With r²SCAN, we obtain for neutral La on the Ca site (La_{Ca}) in calcium lanthanum iron oxide CaLaFe₂O₆ (space group R32) (periodic cell with 40 atoms) an avg. 1NN radial relaxation around the defect (+ outward, − inward) of 0.027 Å and a largest displacement magnitude among host-lattice atoms of 0.029 Å. Calculations on a neutral Sc monovacancy (V_{Sc}) in scandium zirconium nitride ScZr₃N (space group Pm3̄m) (periodic cell with 35 atoms) with r²SCAN yield an avg. 1NN radial relaxation around the defect (+ outward, − inward) of 0.011 Å and a largest displacement magnitude among host-lattice atoms of 0.048 Å. With r²SCAN, we obtain for a neutral Ga monovacancy (V_{Ga}) (site 1 of 4) in Al1 As2 Ga2 P1 (space group P3m1) (periodic cell with 48 atoms) an avg. 1NN radial relaxation around the defect (+ outward, − inward) of -0.111 Å and a largest displacement magnitude among host-lattice atoms of 0.150 Å. With r²SCAN, we obtain for a neutral Ag vacancy (next to 8 Ag and 4 Au) in Au2Ag7InSn2 (space group Amm2) (36-atom cell) an avg. 1NN radial relaxation around the defect (+ outward, − inward) of -0.048 Å and a largest displacement magnitude among host-lattice atoms of 0.209 Å. With r²SCAN, we obtain for a neutral Ta-on-Ti antisite in ZrTiTa2N4 (space group Pmm2) (32-atom cell) an avg. 1NN radial relaxation around the defect (+ outward, − inward) of -0.007 Å and a largest displacement magnitude among host-lattice atoms of 0.021 Å. With HSE06, we obtain for a neutral O vacancy (1-fold site) in RbKI2O6 (space group Pm) (30-atom cell) an avg. 1NN radial relaxation around the defect (+ outward, − inward) of -0.385 Å and a largest displacement magnitude among host-lattice atoms of 1.062 Å. With PBEsol, we obtain for a neutral Ag-on-Sn antisite (site 2 of 3) in AgSn5 (space group Fmmm) (24-atom cell) an avg. 1NN radial relaxation around the defect (+ outward, − inward) of -0.257 Å and a largest displacement magnitude among host-lattice atoms of 0.634 Å. Calculations on a neutral Ir monovacancy (V_{Ir}) (4-fold site) in intermetallic Y₂Ir₃CoGa₄ (space group P4̄m2) (periodic cell with 30 atoms) with r²SCAN yield an avg. 1NN radial relaxation around the defect (+ outward, − inward) of -0.362 Å and a largest displacement magnitude among host-lattice atoms of 0.384 Å. Calculations on a neutral Hf-on-V antisite (site 2 of 2) in HfV3C4 (space group R-3m) (32-atom cell) with r²SCAN yield an avg. 1NN radial relaxation around the defect (+ outward, − inward) of 0.086 Å and a largest displacement magnitude among host-lattice atoms of 0.086 Å. Calculations on a neutral O monovacancy (V_{O}) (site 4 of 4) in O8 Si3 Ti1 (space group Pmmm) (periodic cell with 36 atoms) with r²SCAN yield an avg. 1NN radial relaxation around the defect (+ outward, − inward) of 0.244 Å and a largest displacement magnitude among host-lattice atoms of 0.279 Å. With r²SCAN, we obtain for a neutral Sb monovacancy (V_{Sb}) (next to 1 Co and 3 Fe) in titanium iron cobalt antimonide Ti₂FeCoSb₂ (space group R3m) (periodic cell with 24 atoms) (remark: doubtful) an avg. 1NN radial relaxation around the defect (+ outward, − inward) of -0.266 Å and a largest displacement magnitude among host-lattice atoms of 0.426 Å. Calculations on a neutral Hf monovacancy (V_{Hf}) in intermetallic LaHfRh₂ (space group P4/mmm) (periodic cell with 32 atoms) with r²SCAN yield an avg. 1NN radial relaxation around the defect (+ outward, − inward) of 0.123 Å and a largest displacement magnitude among host-lattice atoms of 0.618 Å. With r²SCAN, we obtain for neutral Al on the As site (Al_{As}) in Al3 As2 Ga1 Sb2 (space group P4̄m2) (periodic cell with 32 atoms) an avg. 1NN radial relaxation around the defect (+ outward, − inward) of 0.086 Å and a largest displacement magnitude among host-lattice atoms of 0.113 Å. Calculations on a neutral C monovacancy (v_{C}) (site 1 of 2) in titanium vanadium carbide Ti₃VC₃ (space group Cmcm) (periodic cell with 28 atoms) with r²SCAN yield an avg. 1NN radial relaxation around the defect (+ outward, − inward) of 0.090 Å and a largest displacement magnitude among host-lattice atoms of 0.137 Å. Calculations on a neutral Zr monovacancy (V_{Zr}) in yttrium scandium zirconium antimonide YSc₂ZrSb₂ (space group I4mm) (periodic cell with 30 atoms) with r²SCAN yield an avg. 1NN radial relaxation around the defect (+ outward, − inward) of 0.031 Å and a largest displacement magnitude among host-lattice atoms of 0.067 Å. Calculations on a neutral Cu monovacancy (V_{Cu}) (next to 3 Al and 6 Y) in intermetallic YCuAl (space group P6̄2m) (periodic cell with 27 atoms) with r²SCAN yield an avg. 1NN radial relaxation around the defect (+ outward, − inward) of 0.006 Å and a largest displacement magnitude among host-lattice atoms of 0.134 Å. Calculations on a neutral N monovacancy (V_{N}) (site 7 of 8) in indium gallium aluminum nitride In₅Ga₂AlN₈ (space group P3m1) (periodic cell with 48 atoms) with r²SCAN yield an avg. 1NN radial relaxation around the defect (+ outward, − inward) of -0.100 Å and a largest displacement magnitude among host-lattice atoms of 0.137 Å. Calculations on neutral Ru on the Mg site (Ru_{Mg}) (10-fold site) in intermetallic Mg₃Y₄Ru₂ (space group P2/m) (periodic cell with 36 atoms) with r²SCAN yield an avg. 1NN radial relaxation around the defect (+ outward, − inward) of -0.143 Å and a largest displacement magnitude among host-lattice atoms of 0.305 Å. Calculations on a neutral Sc monovacancy (V_{Sc}) in intermetallic YSc₄ (space group C2/m) (periodic cell with 30 atoms) with r²SCAN yield an avg. 1NN radial relaxation around the defect (+ outward, − inward) of 0.005 Å and a largest displacement magnitude among host-lattice atoms of 0.488 Å. Calculations on neutral Al on the Co site (Al_{Co}) (site 3 of 3) in cobalt aluminum germanide Co₆AlGe (space group P4/mmm) (periodic cell with 32 atoms) with r²SCAN yield an avg. 1NN radial relaxation around the defect (+ outward, − inward) of 0.064 Å and a largest displacement magnitude among host-lattice atoms of 0.127 Å. Calculations on neutral Zn on the In site (Zn_{In}) (site 1 of 3) in intermetallic MgLa₂Zn₃In₄ (space group P4̄m2) (periodic cell with 30 atoms) with r²SCAN yield an avg. 1NN radial relaxation around the defect (+ outward, − inward) of -0.143 Å and a largest displacement magnitude among host-lattice atoms of 0.147 Å. Calculations on a neutral Mg monovacancy (V_{Mg}) in intermetallic MgPd₂Ag (space group P4/mmm) (periodic cell with 32 atoms) with r²SCAN yield an avg. 1NN radial relaxation around the defect (+ outward, − inward) of -0.019 Å and a largest displacement magnitude among host-lattice atoms of 0.056 Å. Calculations on a neutral Au monovacancy (V_{Au}) in intermetallic ZrRhPdAu (space group Pmmm) (periodic cell with 32 atoms) with r²SCAN yield an avg. 1NN radial relaxation around the defect (+ outward, − inward) of -0.057 Å and a largest displacement magnitude among host-lattice atoms of 0.109 Å. Calculations on a neutral Cd monovacancy (V_{Cd}) (site 1 of 2) in Cd1 Na1 S3 Sb1 (space group C2/c) (periodic cell with 24 atoms) with r²SCAN yield an avg. 1NN radial relaxation around the defect (+ outward, − inward) of 0.416 Å and a largest displacement magnitude among host-lattice atoms of 0.496 Å.